Calculated properties

binary-encounter-Bethe (BEB) theory on G0W0 levels//ωB97X-D3(BJ) gives gaseous As(OH)2 (name: dihydroxoarsenic) (remark: not checked against measurements) a 8 eV total electron ionisation (EI) cross-section of 0.0113 Å², a 10 eV total electron ionisation (EI) cross-section of 0.261 Å², a 12 eV total electron ionisation (EI) cross-section of 0.514 Å², a 15 eV total electron ionisation (EI) cross-section of 1.31 Å², a 20 eV total electron ionisation (EI) cross-section of 2.89 Å² and a 30 eV total electron ionisation (EI) cross-section of 5.22 Å².
binary-encounter-Bethe (BEB) theory on Hartree-Fock orbitals with an ωB97M-V threshold predicts that gaseous Mo(PhEt)2 (name: bis(ethylbenzene)molybdenum) (remark: not checked against measurements) has a 8 eV total electron ionisation (EI) cross-section of 2.51 Å², a 10 eV total electron ionisation (EI) cross-section of 4.56 Å², a 12 eV total electron ionisation (EI) cross-section of 7.12 Å² and a 15 eV total electron ionisation (EI) cross-section of 11.5 Å².
binary-encounter-Bethe (BEB) theory on G0W0 levels//ωB97X-D3(BJ) gives gaseous BMeI (name: iodo(methyl)boron) (remark: not checked against measurements) a 8 eV total electron ionisation (EI) cross-section of 0.00594 Å², a 10 eV total electron ionisation (EI) cross-section of 0.288 Å², a 12 eV total electron ionisation (EI) cross-section of 1.14 Å², a 15 eV total electron ionisation (EI) cross-section of 2.74 Å², a 20 eV total electron ionisation (EI) cross-section of 5.44 Å² and a 30 eV total electron ionisation (EI) cross-section of 8.71 Å².
binary-encounter-Bethe (BEB) theory on G0W0 levels//ωB97X-D3(BJ) gives gaseous AlMe(OAc) (name: (acetato)(methyl)aluminium) (remark: not checked against measurements) a 8 eV total electron ionisation (EI) cross-section of 0.125 Å², a 10 eV total electron ionisation (EI) cross-section of 0.523 Å², a 12 eV total electron ionisation (EI) cross-section of 0.977 Å², a 15 eV total electron ionisation (EI) cross-section of 2.23 Å², a 20 eV total electron ionisation (EI) cross-section of 5.14 Å² and a 30 eV total electron ionisation (EI) cross-section of 9.49 Å².
binary-encounter-Bethe (BEB) theory on Hartree-Fock orbitals with an ωB97M-V threshold predicts that gaseous Fe(CO)4(N2) (name: tetracarbonyl(dinitrogen)iron) (remark: not checked against measurements; its ionization threshold is unsure) has a 8 eV total electron ionisation (EI) cross-section of 0.0191 Å², a 10 eV total electron ionisation (EI) cross-section of 0.398 Å², a 12 eV total electron ionisation (EI) cross-section of 0.765 Å², a 15 eV total electron ionisation (EI) cross-section of 1.32 Å², a 20 eV total electron ionisation (EI) cross-section of 2.99 Å² and a 30 eV total electron ionisation (EI) cross-section of 7.77 Å².
binary-encounter-Bethe (BEB) theory on G0W0 levels//ωB97X-D3(BJ) predicts that gaseous Ni(dmamp) (name: (1-dimethylamino-2-methyl-2-propoxo)nickel) (remark: not checked against measurements) has a 8 eV total electron ionisation (EI) cross-section of 0.208 Å², a 10 eV total electron ionisation (EI) cross-section of 0.967 Å², a 12 eV total electron ionisation (EI) cross-section of 1.94 Å², a 15 eV total electron ionisation (EI) cross-section of 4.40 Å², a 20 eV total electron ionisation (EI) cross-section of 9.76 Å² and a 30 eV total electron ionisation (EI) cross-section of 17.8 Å².
binary-encounter-Bethe (BEB) theory on G0W0 levels//ωB97X-D3(BJ) gives gaseous Rh(MeCp)(C2H4) (name: (ethylene)(methylcyclopentadienyl)rhodium) (remark: not checked against measurements) a 8 eV total electron ionisation (EI) cross-section of 0.338 Å², a 10 eV total electron ionisation (EI) cross-section of 1.64 Å², a 12 eV total electron ionisation (EI) cross-section of 3.49 Å², a 15 eV total electron ionisation (EI) cross-section of 6.82 Å², a 20 eV total electron ionisation (EI) cross-section of 12.9 Å² and a 30 eV total electron ionisation (EI) cross-section of 21.4 Å².
binary-encounter-Bethe (BEB) theory on Hartree-Fock orbitals with an ωB97M-V threshold gives gaseous IrCp(vtms)(CO) (name: carbonyl(cyclopentadienyl)(vinyltrimethylsilane)iridium) (remark: not checked against measurements) a 8 eV total electron ionisation (EI) cross-section of 0.116 Å², a 10 eV total electron ionisation (EI) cross-section of 0.662 Å², a 12 eV total electron ionisation (EI) cross-section of 1.95 Å², a 15 eV total electron ionisation (EI) cross-section of 5.09 Å², a 20 eV total electron ionisation (EI) cross-section of 12.4 Å² and a 30 eV total electron ionisation (EI) cross-section of 23.5 Å².
binary-encounter-Bethe (BEB) theory on G0W0 levels//ωB97X-D3(BJ) gives gaseous TaF(NH2) (name: amidofluorotantalum) (remark: not checked against measurements; a ground state's spin is unsure) a 8 eV total electron ionisation (EI) cross-section of 0.254 Å², a 10 eV total electron ionisation (EI) cross-section of 1.18 Å², a 12 eV total electron ionisation (EI) cross-section of 2.08 Å², a 15 eV total electron ionisation (EI) cross-section of 3.32 Å², a 20 eV total electron ionisation (EI) cross-section of 5.33 Å² and a 30 eV total electron ionisation (EI) cross-section of 7.82 Å².
binary-encounter-Bethe (BEB) theory on G0W0 levels//ωB97X-D3(BJ) gives gaseous AlEtCl (name: chloro(ethyl)aluminium) (remark: not checked against measurements) a 8 eV total electron ionisation (EI) cross-section of 0.00453 Å², a 10 eV total electron ionisation (EI) cross-section of 0.336 Å², a 12 eV total electron ionisation (EI) cross-section of 0.815 Å², a 15 eV total electron ionisation (EI) cross-section of 2.54 Å², a 20 eV total electron ionisation (EI) cross-section of 5.78 Å² and a 30 eV total electron ionisation (EI) cross-section of 9.92 Å².